First-principles data

| Crystal | Symmetry | System | Theory | Remark | Result |
|---|---|---|---|---|---|
| pair of neutral C and Mo atoms in vacuum | - | head-on impact, CM-frame energies, lowest electronic state obtained | scalar-relativistic LDA | not checked against measurements | classical turning point at 1 eV 1.247 Å; classical turning point at 3 eV 1.213 Å; classical turning point at 10 eV 1.128 Å; classical turning point at 30 eV 0.994 Å; classical turning point at 100 eV 0.802 Å; classical turning point at 300 eV 0.603 Å |
| Mo-site-doped 2H-MoSe2 (P63/mmc) with an atomic ratio Nb/(Mo + Nb) of 2% (3.2×10²⁰ cm⁻³) | - | ordered uncharged dopants in a bulk layered crystal, r2SCAN+rVV10-optimized lattice of the undoped material, spin-orbit effects ignored | TASK on r²SCAN+rVV10 geometries | not checked against measurements | energy of the conduction valley at 0.25 of the way from K to H relative to the band edge (undoped host) 0.032 eV; change on doping in the energy of the conduction valley at 0.25 of the way from K to H relative to the band edge 0.006 eV; depth of the valence valley at K below the valence band edge (undoped host) 0.330 eV; change on doping in the depth of the valence valley at K below the valence band edge -0.038 eV |
| the reaction Mo(CH2CHCH2)Cp(CO)2* → Mo(CH2CHCH2)Cp(CO)* + CO* on Mo(321) | - | - | optB88-vdW//rev-vdW-DF2 | this method puts whole depositions too far uphill | Δ_rE for separately adsorbed species -0.75 eV |
| wurtzite AlN | P63mc | interstitial Al, charge +2, spin 1/2, about C3v symmetry, nucleus: N with 4 Al at 1.88 to 1.90 Å, 4.72 Å from the atom with the most spin, mean of 3 alike | r²SCAN on HSE06 geometries | this charge is never the stable one; rough, as it's sensitive to the k-mesh; in a test radical the isotropic part was over 25% off the all-electron value | isotropic hyperfine parameter A_iso of ¹⁴N 3.36 MHz; nitrogen-14 anisotropic hyperfine parameter (A∥ − a)/2 0.14 MHz |
| amorphous phase of In-Ga-Zn-O with 2:1:2 cation stoichiometry | - | O atom (neighbours Ga at 1.81 Å (which has 4 O), In at 2.01 Å (4 O), Zn at 2.02 Å (4 O); 1.88 Å from the defect) at an O vacancy (charge +2; the missing O was bonded to 2 In, 1 Ga and 1 Zn; nearest metals Ga at 2.1 Å, Zn at 2.4 Å, In at 2.4 Å, In at 2.6 Å and Ga at 3.2 Å) | LAK on r²SCAN geometries | such values missed their lab check; a learned potential made the glass | NQCC C_Q for ¹⁷O 4.83 MHz; electric field gradient asymmetry parameter 0.26 |
| a-HfO2 (6.7 OH/nm²) | - | reaction O-H* + Ru(tmm)(CO)3 → O-Ru(CO)3(tmm·H)* (Ru(tmm)(CO)3 = tricarbonyl(trimethylenemethane)ruthenium) at a full inhibitor layer of acetylacetone (enol) (bound by Hacac + OH* → C5H7O2* + H2O; 3.3 per nm²), slab cell with a surface area of 1.19 nm² | r²SCAN+rVV10 | not checked against measurements; a higher saddle may lie on the way; a surface atom is drawn up, over an unknown barrier; an unconfirmed saddle; one patch of a glass that a learned potential made | saddle-point energy relative to the isolated reactants 2.50 eV; activation barrier from the adsorbed state 3.05 eV; inhibitor-induced shift in transition-state energy (inhibited minus uninhibited surface, each at its best site) 2.21 eV |
| pair of neutral Co and I atoms in vacuum | - | lowest state identified, spin-unrestricted SCF | scalar-relativistic MP2 | unlike r2SCAN's | difference between the numbers of majority- and minority-spin electrons at 1.2 Å 0.00 |
| amorphous InGaZnO4 of low density (4.75 g/cm³) | - | In atom (neighbours O at 2.06, 2.06, 2.07 and 2.09 Å; nearest metal Ga at 3.28 Å; 3.86 Å from the defect) at an O vacancy (charge +1; the missing O was bonded to 3 In; nearest metals In at 2.1 Å, In at 2.3 Å, In at 2.5 Å, Ga at 3.2 Å and Zn at 3.6 Å) | r²SCAN | a learned potential made the glass; it may ionize in a larger cell; this form is never the stable one in HSE06 | s-like net spin within the atom's PAW radius 0.009 electrons; atomic p spin population (PAW sphere) 0.000 electrons; local d spin magnetization in the PAW sphere 0.000 electrons |
| clean α-Al2O3(0001) | - | C atom (bonded to 3 H and Ga; C-Ga 1.99 Å) of intact adsorbed GaMe3, adsorbed at a surface density of 0.73 × 10¹⁴ per cm² | PBEsol ΔSCF on r²SCAN+rVV10 geometries | not checked against measurements; at best metastable, as a reacted form is lower | ΔE_B(C 1s) relative to gas-phase TMGa (C bound to 3 H and Ga) -0.01 eV |
| β-Si3N4 | P63/m | Bi on Si's site, net spin 1 μB at charge 0 and 0 μB at charge -1, in a metastable form at charge -1 | HSE | one charge is never the lowest (negative U) | (0/-1) charge transition level above the VBM 2.75 eV; (0/-1) charge transition level below the CBM 3.01 eV |
| an isolated pair of neutral F and Mo atoms | - | lowest electronic state found, head-on collision, by centre-of-mass energy | scalar-relativistic CCSD(T) | not checked against measurements | classical turning point at 1000 eV 0.4552 Å |
| amorphous MoO3 with 4.1 OH per nm² (a model of molybdenum's native oxide) | - | reaction O-H* + MoO2Cl2 → O-MoO2Cl* + HCl at a full inhibitor layer of (dimethylamino)trimethylsilane (bound by SiMe3(NMe2) + H* → SiC3H9* + C2H7N; 2.7 per nm²), 1.46 nm² cell | r²SCAN+rVV10 | not checked against measurements; a surface atom is drawn up, over an unknown barrier; one patch of a glass that a learned potential made | E(separated products) − E(separated reactants) 0.14 eV |